DFT results

the gas-phase electron-impact dissociative ionization e + SO2H2 → S(O)H2⁺ + O + 2e was studied in CCSD(T)//ωB97X-D3(BJ) (remark: not checked against measurements), where its thermochemical threshold energy at 0 K equals 14.41 eV.
The reaction Si-H + H2 → Si-H + H2 of one molecule with one Si-H bond in hydrogenated amorphous silicon-carbon alloy (a-SiC:H) with 42 at.% H (model composition Si40C44H60) (for one representative 1.48 Å bond, attacked Si with Si–H 1.48 Å and Si–C 1.84, 1.88 and 1.95 Å, leaving H bonded to 1 Si) was studied in PBE0-D3(BJ) on r2SCAN+rVV10 geometries (remark: barely checked against measurements; the glass is a bond-switching model; other bonds change too; probably about 0.2 eV too low, to judge by coupled cluster on molecules), where its transition-state energy (relative to the free gas and the empty glass) equals 2.74 eV and its activation barrier (from the molecule's lowest state beside the bond) equals 2.73 eV.
the CN/ZrSi2(021) adlayer (Si-terminated substrate, axes c < a < b) (lateral cell area: 0.92 nm²) was studied in rev-vdW-DF2 (remark: not checked against measurements; lies above a mixture of thinner and denser layers in rev-vdW-DF2), where its mean formation energy per adsorbate (4.4 per nm², against CH4(g), NH3(g) and H2(g)) equals 2.12 eV and its mean formation energy per adsorbate (6.6 per nm², against CH4(g), NH3(g) and H2(g)) equals 2.30 eV.
Within DFT-HSE06, the Ba-Pt-In compound BaPtIn2 in Cmcm, No. 63 (r²SCAN geometry, a < c < b setting) is found to have a mean Fermi velocity of 7.17 ×10⁵ m/s.
Within ωB97M-V/C-PCM//B3LYP-D4, Si–H bond rupture in aqueous medium with F⁻ as the etching species (SiGe represented by the cluster Si(GeH3)(SiH3)2–H) (microsolvated by 3 extra waters, 1 mol/L etchant, associative route) (remark: this method missed its lab check) is found to have a Gibbs energy of the reactant complex relative to the separated reactants (25 °C) of 45.8 kJ/mol, a Gibbs energy of the first transition state relative to the separated reactants (Si-F forms, 25 °C) of 52.2 kJ/mol, a Gibbs energy of the intermediate relative to the separated reactants (adduct, 25 °C) of 41.9 kJ/mol, a Gibbs energy of the second transition state relative to the separated reactants (Si-H breaks and H transfer, 25 °C) of 130.0 kJ/mol and a Gibbs energy of the product complex relative to the separated reactants (25 °C) of -18.8 kJ/mol.
The carbon interstitial (C_i) in CuAu-ordered GaAlAs2 (chemically ordered alloy) was studied in G₀W₀@r2SCAN + r2SCAN relaxation energies (remark: a lower state may be missing; a charge may not be stable; not converged with the cell's size; not checked against measurements), where its transition level above valence band (-1/-2) equals 1.56 eV.
Within transition-state theory on ωB97M-V//r2SCAN+rVV10, tetrakis(dimethylamido)hafnium adsorbed on AlN(0001) with three NH2 and one NH3 per four surface Al atoms (1.00 nm² supercell, gas pressure 10 Pa) (remark: not checked against measurements; the polar slab has an unscreened field) is found to have a log10 of the equilibrium fractional coverage by the intact molecule, ignoring reactions (250 °C) of -8.3.
Within rev-vdW-DF2, Mo(HCl)(NH2)Cl/β-Mo2N(001) (mixed Mo/N termination) (remark: some starts fell apart, so it may be short-lived) is found to have a net Bader charge on the adsorbate of -0.43 e, a work function change on adsorption (one adsorbate per 1.08 nm²) of -0.66 eV and a highest harmonic wavenumber of the adsorbate of 3400 cm-1.